Computed values

Q: What does r²SCAN+rVV10 give for Ta(TeO3)2Cl [P-1]?
A: The low-frequency dielectric constant is 52.

Q: What does rev-vdW-DF2 give for Hg3HfCl6 [P-1]?
A: The density is 6.14 g/cc.

Q: What does r²SCAN+rVV10 give for Tl3AgTe2 [P21/c] (remark: without LO-TO splitting)?
A: The highest optical phonon frequency at Γ is 123 cm-1.

Q: What does r2SCAN give for Pb2LuSbO6 [C2/m]?
A: The ΔH$_{f}$ is -2.1 eV/atom.